First-principles data

## orthorhombic VNbO4 (space group Imm2)
DFT (LDA) results
remark: doubtful
near-Fermi-level density of states (DOS, window half-width ≈ 0.2 eV): 0.309 states/eV per atom
spin polarisation in the vicinity of the Fermi level: 71.99 %

## AlInN2 (space group R-3m)
DFT-PBEsol results
lowest Γ-point phonon frequency excluding acoustic modes (imaginary reported as negative): 184.3 1/cm
ε_∞ (isotropic average): 7.349
polarization-averaged long-wavelength refractive index: 2.711
n_e − n_o: 0.128